Computed values

Crystal; Space group; System; Theory; Result
Zn3TeO6; R3; neutral Te vacancy, 40-atom cell; HSE06+D3(BJ); "calculated electronic gap between occupied and empty levels 1.252 eV; total magnetization of the cell 6 Bohr magnetons; highest spin magnetic moment among all atomic sites 0.769 Bohr magnetons"
SnGe3Si8; P1; B substituting for Si (site 2 of 8), 1 in 16; LDA; calculated electronic gap between occupied and empty levels 0.000 eV
In6AlAs7; P1; neutral As vacancy (site 5 of 7), 28-atom cell; PBEsol; calculated electronic gap between occupied and empty levels 0.000 eV
SnGeSi4N8; Pm; neutral N vacancy (site 3 of 8), 28-atom cell; PBE+D3; calculated electronic gap between occupied and empty levels 0.000 eV